Formula & Case & Method & Remark & Thermodynamic energy threshold E$_{thr}$ at 0 K [eV] \\
\hline
electron-impact fragmentation of ZnCl$_2$(C$_2$H$_4$) gas into the cation ZnCl(C$_2$H$_4$)⁺ and the atomic anion Cl⁻ & - & CCSD(T)//ωB97X-D3(BJ) & not checked against measurements & 7.54 \\
gas-phase dissociative ionization e⁻ + MoO2Cl(OEt) → MoO2Cl⁺ + OEt + 2 e⁻ & - & ωB97M-V//ωB97X-D3(BJ) & not checked against measurements; a structure keeps a stray imaginary mode & 13.49 \\
the gas-phase dissociative ionization e⁻ + Sn(CH2SiMe3)Cl3 → SnCl3 + CH2SiMe3⁺ (rearranged) + 2 e⁻ & - & ωB97M-V//ωB97X-D3(BJ) & not checked against measurements & 9.37 \\
gas-phase ion-pair formation e⁻ + AlH2Et → AlH2⁻ + C2H5⁺ + e⁻ & - & B2GP-PLYP-D3(BJ)//ωB97X-D3(BJ) & not checked against measurements & 10.35 \\
the gas-phase dissociative electron attachment e⁻ + GaH2F → GaHF⁻ + H & - & r2SCAN-D4//ωB97X-D3(BJ) & not checked against measurements & 1.61 \\
the gas-phase dissociative electron attachment e⁻ + MoOClI → MoOCl + I⁻ & - & r2SCAN-D4//ωB97X-D3(BJ) & not checked against measurements & 0.12 \\
gas-phase ion-pair formation e⁻ + AlCpCl → AlCp⁺ + Cl⁻ + e⁻ & - & PBE0-D3(BJ)//ωB97X-D3(BJ) & not checked against measurements & 6.83 \\
SiHSiH + H⁻ channel of DEA to gaseous Si$_2$H$_3$ & parent molecule: disilenyl radical & r2SCAN-D4//ωB97X-D3(BJ) & not checked against measurements & 1.58 \\
electron-impact cracking of SnH$_2$(PH$_3$) gas to SnH(PH$_3$)⁺ + H + 2e⁻ & - & ωB97M-V//ωB97X-D3(BJ) & not checked against measurements & 9.07 \\
electron-impact cracking of SiF$_2$Br gas to SiFBr⁺ + F + 2e⁻ & - & r2SCAN-D4//ωB97X-D3(BJ) & not checked against measurements & 14.45 \\
gas-phase ion-pair formation e⁻ + InMe2F → InMeF⁺ + CH3⁻ + e⁻ & - & CCSD(T)//ωB97X-D3(BJ) & not checked against measurements & 9.82 \\
the gas-phase dissociative electron attachment e⁻ + Zr(NMe2)(OH)3 → Zr(OH)3⁻ + NMe2 & - & r2SCAN-D4//ωB97X-D3(BJ) & not checked against measurements & 3.28 \\